DFT results

Calculations on the (100) tetragonal GeSc2Te4 surface [I-4m2] (5.8 Å slab) with DFT-PBEsol yield a surface energy of 0.27 J/m2.

Calculations on the (11-20) trigonal GaAlBAs3 surface [P3m1] (5.8 Å slab) with revPBE yield a computed smallest direct gap of 0.395 eV.

With rev-vdW-DF2, we obtain for a 2D slab of tetragonal Ni2SSe [P4mm] (2L) a density of states within about 0.2 eV of the Fermi level of 1.215 states/eV per atom.

With PET-OMAD-S (machine-learned potential), we obtain for rhombohedral Mg6As2PBr3 [R32] a bulk modulus of 44 GPa.

Calculations on a (001) film of GeO2 (about 7 Å thick, with Nb for the outermost Ge) with DFT-PBEsol yield a density of states within about 0.2 eV of the Fermi level of 0.348 states/eV per atom.

With SevenNet-0 (machine-learned potential), we obtain for monoclinic NiBi2 [C2/m] a formation energy of -0.08 eV/atom.

Calculations on the (110) tetragonal KNaAu2 surface [P4/mmm] (8.0 Å slab) with RPBE yield a surface energy of 0.26 J/m2.

With DFT-PBEsol, we obtain for a neutral B vacancy in MoAlB MAB phase [Cmcm] (30-atom cell) a density of states within about 0.4 eV of the Fermi level of 0.233 states/eV per atom.

With r²SCAN+D3(BJ), we obtain for a 2D slab of trigonal In2TeSe [P3m1] (3L) a mean distance to the nearest neighbour of 2.741 Å, a height between the outermost atoms of 22.72 Å and a mean spacing of the layers of 8.647 Å.

Calculations on triclinic InGa3N4 [P1] with DFT-PBEsol (remark: doubtful: it relaxed to a cell whose proportions differ from the given one's by over 8%) yield a volume of 12.3 Å³/atom.

With DFT-PBEsol, we obtain for Mg_Li in hexagonal Li3Ag [P63/mmc] (1 of 18 replaced) a lattice constant a of 5.736 Å, a lattice constant c of 4.629 Å, a mean distance from the doped site to its 12 nearest neighbours of 2.888 Å and a change in volume per atom of 1.177 %.

Calculations on the (111) AuCu3-type YSn3 surface [Pm-3m] (5.4 Å slab) with DFT (LDA) (remark: doubtful) yield a density of states within about 0.2 eV of the Fermi level of 0.572 states/eV per atom.

Calculations on the (010) orthorhombic CaCdS2O8 surface [Amm2] (10.4 Å slab) with DFT-PBEsol yield a surface energy of 0.24 J/m2.

With DFT-r2SCAN, we obtain for the (001) tetragonal Hf3C2N surface [I4/mmm] (6.9 Å slab) (remark: doubtful: it includes the strain energy of another functional's geometry) a surface energy of 2.04 J/m2.

With DFT-PBEsol, we obtain for the (001) cubic NiS surface [Fm-3m] (11.6 Å slab) a density of states at the Fermi level of 0.719 states/eV per atom.

With DFT (LDA), we obtain for Te_Zn^0 in monoclinic Hg2ZnTeS2 [Cm] (cell size N_atoms = 30) (remark: doubtful) a net spin moment of the cell of 0.248 μB and a largest spin moment on one atom of 0.112 μB.

Calculations on a 2D slab of monoclinic Mg2ClBr3 [P2/m] (2L) with HSE06@PBE yield a computed smallest direct gap of 5.968 eV.

With PET-OMat-S (machine-learned potential), we obtain for monoclinic Cd3Hg3SeS2Te3 [Cm] a volume of 32.2 Å³/atom.

With DFT-PBE, we obtain for monoclinic AlNi5 [C2/m] a density of 7.939 g/cm³, a mean distance to the nearest neighbour of 2.498 Å, a lattice constant a of 4.338 Å, a lattice constant b of 7.561 Å, a lattice constant c of 4.329 Å and a β of the conventional cell of 109.2 °.

Calculations on the (11-20) trigonal MgHg2S3 surface [P3m1] (8.2 Å slab) with HSE06@PBE yield an ionization potential of 6.51 eV.

Calculations on the (100) orthorhombic HfW surface [Cmmm] (6.7 Å slab) with DFT (LDA) (remark: doubtful: it includes the strain energy of another functional's geometry) yield a surface energy of 2.70 J/m2.

Calculations on monoclinic MoSn2S6 [C2/m] with vdW-DF yield a volume of 24.4 Å³/atom.

With PW91, we obtain for a neutral Ta-on-Nb antisite in MgTaNbO6 [P42nm] (36-atom cell, from the pure elements) (remark: doubtful: it includes the strain energy of another functional's geometry) a formation energy of -0.81 eV.

With MACE-MPA-0+D3(BJ) (machine-learned potential), we obtain for Ga substituting for Si in SiC [R3m] (under -1% of biaxial strain in the (111) plane, 1 in 16) a substitution energy of 1.66 eV.